Calculations on MgLa2Al [P4/mmm] with DFT (r2SCAN) yield a crystal density of 4.613 g cm⁻³, a nearest-neighbor distance averaged over all atoms of 3.337 Å, a lattice parameter a of 3.849 Å, a unit cell dimension c of 7.996 Å and an average distance from the La site to its 13 nearest neighbors of 3.549 Å.
With DD-PBE0, we obtain for Sr2CuO2Cl [R-3m] (on the lattice of Sr2CuO2Br) a theoretical bandgap of 4.98 eV.
With hybrid DFT (HSE06), we obtain for CaHgO2 [R-3m] (+3% uniaxial strain along [11-20]) a mean atomic volume of 17.9 Å³ per atom.
Calculations on GaAl2N3 [I4/mmm] (-0.8% biaxial strain in the (001) plane) with DFT (r2SCAN) yield a lattice parameter a of 2.877 Å, a unit cell dimension c of 12.41 Å, a crystal density of 5.357 g cm⁻³, a nearest-neighbor distance averaged over all atoms of 2.023 Å, a smallest first-neighbour distance of gallium of 2.034 Å and a distance from gallium to the furthest atom in its first coordination sphere of 2.104 Å.
With DFT (PBEsol), we obtain for La3In2 [Immm] (-3.6% biaxial strain in the (010) plane, other dimensions held) a lowest optical phonon frequency at Γ (imaginary shown as negative) of -41.77 cm⁻¹.
Calculations on LiCdSb [P63mc] with DFT (r2SCAN) yield a mean atomic volume of 24.6 Å³ per atom.
Calculations on η-AuSn4 [Ccce] (+1.6% biaxial strain in the (010) plane, other dimensions held) with r2SCAN-L yield a theoretical bandgap of 0.00 eV.
With DFT (r2SCAN), we obtain for kesterite-type CZTSe (at 3 GPa) a volumetric strain of -4.113 %.
With vdW-DF2, we obtain for SrPtAs [P-6m2] a formation energy per atom of -1.08 eV atom⁻¹.
With rVV10, we obtain for SnMoS4 [Cm] (+3% biaxial strain in the (100) plane) a mean atomic volume of 22.3 Å³ per atom.
With GW (G₀W₀@HSE06), we obtain for AgAlCl3Br [P1] (on the lattice of AgGaCl3Br) a theoretical bandgap of 6.48 eV.
Calculations on IrPt2Al3 [Cmmm] with optB86b-vdW yield a formation energy per atom of -0.91 eV atom⁻¹.
Calculations on HfTiZnIn [P4mm] with DFT (PBEsol) yield an average DOS within approximately ±0.2 eV of the Fermi level of 0.962 states/eV per atom and a Fermi velocity averaged over the Fermi surface of 2.622 10⁵ m/s.
With hybrid DFT (HSE06), we obtain for Y4FeRuNi2 [I4/mmm] (-2.25% biaxial strain in the (110) plane) a lowest optical phonon frequency at Γ (imaginary shown as negative) of 89.19 cm⁻¹.
With MACE-MPA-0+D3(BJ) (machine-learned potential), we obtain for ordered In0.5Ga0.25Al0.25As0.75P0.25 [Cm] (+2% biaxial strain in the (001) plane, other dimensions held) a strain energy of 9.326 meV/atom and an average in-plane stress (tensile positive) of 2.868 GPa.
With MACE-MPA-0 (machine-learned potential), we obtain for Ta2W2Ag [I4/mmm] (on the lattice of Ta2W2Ru) (remark: without LO-TO splitting) a highest Γ-point phonon frequency of 167 cm⁻¹.